Computed values

Fe3O2F4 (Pm) was studied in r2SCAN+U, where its nearest-neighbour Fe–O distance equals 1.84 angstrom and its nearest-neighbour Fe–F distance equals 1.96 angstrom.
Fe5MoTi6 (Immm, no. 71) was studied in r2SCAN meta-GGA, where its nearest-neighbour Ti–Fe distance equals 2.56 angstrom and its nearest-neighbour Ti–Mo distance equals 2.63 angstrom.
C10H6Cu2N4 (C2/c, no. 15) was studied in r2SCAN+rVV10, where its nearest-neighbour C–H distance equals 1.08 angstrom, its nearest-neighbour C–N distance equals 1.17 angstrom, its d_NN(C–C) equals 1.38 angstrom and its nearest-neighbour Cu–C distance equals 1.83 angstrom.
Within r2SCAN meta-GGA, SnAuScCa (F-43m, no. 216) is found to have a nearest-neighbour Ca–Au distance of 3.11 angstrom, a nearest-neighbour Ca–Sn distance of 3.11 angstrom and a nearest-neighbour Sc–Au distance of 3.11 angstrom.